Simulation summary

According to HSEsol, a Si-for-B substitution (site 1 of 2) in Al3InB2As6 (P1, triclinic) (sublattice concentration 1/4) (remark: doubtful) has a net spin moment of the cell of 0.000 μB and a largest spin moment on one atom of 0.000 μB. According to r2SCAN, a neutral Si vacancy (next to 2 Ge and 2 Si) in ordered Ge0.25Si0.75 (Pmm2, orthorhombic) (32-atom supercell) (remark: doubtful: the moment doesn't fit the electron count, so bands are partly filled on this k-mesh) has a net spin moment of the cell of 0.812 μB and a largest spin moment on one atom of 0.196 μB. According to r2SCAN, a Si-for-B substitution in MgBa2B2O6 (R-3m, rhombohedral) (dopant: Si, 12.5%) has a net spin moment of the cell of 1 μB and a largest spin moment on one atom of 0.184 μB. At the r²SCAN+rVV10 level, Si substituting for As in NaMgAsO4 (I-4) (1 in 5) shows a net spin moment of the cell of 1 μB and a largest spin moment on one atom of 0.211 μB.